Calculated properties

Formula & Symmetry & Case & Method & Remark & Result \\
\hline
PbSnO₂ & #99 & ε_biax = +3.6% in the (001) plane, all other strains zero & r²SCAN+rVV10 & - & elastic strain energy 24.78 meV/atom; mean in-plane stress σ_∥ (positive = tensile) 5.738 GPa \\
Hf₃NbN₄ & #12 & +1.2% isotropic strain within the (010) plane & PET-OMat-S (machine-learned potential) & - & elastic strain energy 4.708 meV/atom; mean in-plane stress σ_∥ (positive = tensile) 5.391 GPa \\
Co₃NiSi₈ & #166 & -1% isotropic strain within the (0001) plane & MACE-MPA-0 (machine-learned potential) & - & elastic strain energy 3.015 meV/atom; mean in-plane stress σ_∥ (positive = tensile) -3.718 GPa \\
TiNbO₄ & #119 & +3.6% isotropic strain within the (001) plane & CHGNet 0.3.0 (machine-learned potential) & - & elastic strain energy 17.71 meV/atom; mean in-plane stress σ_∥ (positive = tensile) 5.662 GPa \\
Fe2CoPd & Pmmm & -1% biaxial strain in the (010) plane & MACE-MPA-0 (machine-learned potential) & - & elastic strain energy 0.999 meV/atom; mean in-plane stress σ_∥ (positive = tensile) -1.196 GPa \\
GeSiO₄ & #65 & -2% isotropic strain within the (100) plane & PET-MAD-S 1.6+D3(BJ) (machine-learned potential) & - & elastic strain energy 15.80 meV/atom; mean in-plane stress σ_∥ (positive = tensile) -15.63 GPa \\
NaW7 & P-4m2 & -3% biaxial strain in the (110) plane & PET-OMAD-S (machine-learned potential) & - & elastic strain energy 32.84 meV/atom; mean in-plane stress σ_∥ (positive = tensile) -11.60 GPa \\
Ga₅AlN₆ & #157 & +1.5% isotropic strain within the (0001) plane & PBE & - & elastic strain energy 6.446 meV/atom; mean in-plane stress σ_∥ (positive = tensile) 5.771 GPa \\
SnSi₃Ge₄ & #121 & under +2.4% shear between [001] and [110] & SevenNet-0 (machine-learned potential) & - & elastic strain energy 1.118 meV/atom; tangential stress 0.638 GPa \\
Sn2SiGeO8 & Immm & +3% biaxial strain in the (001) plane & MACE-MPA-0 (machine-learned potential) & - & elastic strain energy 33.06 meV/atom; mean in-plane stress σ_∥ (positive = tensile) 15.52 GPa \\
Na₂TeO₃ (sodium tellurite) & #28 & [100] axis strained by +1.5%, remaining dimensions unchanged & r²SCAN & doubtful: it includes the strain energy of another functional's geometry & elastic strain energy 1.947 meV/atom \\
Ga5AlSb6 & P3m1 & +1.5% biaxial strain in the (11-20) plane & PET-OMAD-S+D3(BJ) (machine-learned potential) & - & elastic strain energy 4.134 meV/atom; mean in-plane stress σ_∥ (positive = tensile) 1.569 GPa \\
GeScSb₃S₇ & #156 & uniaxially strained by -3% along [0001] & r²SCAN+rVV10 & - & elastic strain energy 2.931 meV/atom; σ (uniaxial, tension positive) -1.435 GPa \\
ZrO₂ (zirconia) & #60 & under +6.75% shear between [100] and [001] & MACE-MPA-0 (machine-learned potential) & - & elastic strain energy 18.66 meV/atom; tangential stress 6.637 GPa \\
SrPbZr₂O₆ & #25 & uniaxially strained by +0.5% along [010] & PBEsol & - & elastic strain energy 0.185 meV/atom; σ (uniaxial, tension positive) 1.022 GPa \\
CdHgSe₂ & #156 & uniaxially strained by +2.4% along [11̄00] & optB88-vdW & - & elastic strain energy 1.709 meV/atom; σ (uniaxial, tension positive) 0.789 GPa \\
HfSSe & #156 & -0.5% isotropic strain within the (0001) plane & MACE-MPA-0+D3(BJ) (machine-learned potential) & - & elastic strain energy 0.543 meV/atom; mean in-plane stress σ_∥ (positive = tensile) -0.777 GPa \\
TaNbW₂S₄Se₄ & #187 & ε_biax = +1.6% in the (0001) plane, all other strains zero & optB88-vdW & doubtful: it includes the strain energy of another functional's geometry & elastic strain energy -7.622 meV/atom \\
orthorhombic magnesium silicon nitride & #33 & uniaxially strained by -1.2% along [010] & PBE+D3(BJ) & - & elastic strain energy 1.040 meV/atom; σ (uniaxial, tension positive) -2.598 GPa \\
WSSe & #187 & +2.4% isotropic strain within the (0001) plane & GFN1-xTB (tight binding) & - & elastic strain energy 13.50 meV/atom; mean in-plane stress σ_∥ (positive = tensile) 4.807 GPa \\
Cd₂Zn₃O₅ & #160 & -1.5% isotropic strain within the (101̄0) plane & CHGNet 0.3.0+D3(BJ) (machine-learned potential) & - & elastic strain energy 2.594 meV/atom; mean in-plane stress σ_∥ (positive = tensile) -1.967 GPa \\
CdHg4S5 & R3m & -2.4% biaxial strain in the (0001) plane & SevenNet-l3i5 (machine-learned potential) & - & elastic strain energy 7.762 meV/atom; mean in-plane stress σ_∥ (positive = tensile) -1.947 GPa \\
ScAlO₃ (scandium aluminate) & #161 & -0.8% isotropic strain within the (0001) plane & PET-OMat-S (machine-learned potential) & - & elastic strain energy 1.757 meV/atom; mean in-plane stress σ_∥ (positive = tensile) -3.630 GPa \\
BaSb₂ & #11 & [001] axis strained by +2.4%, remaining dimensions unchanged & PBEsol & - & elastic strain energy 2.282 meV/atom; σ (uniaxial, tension positive) 0.876 GPa \\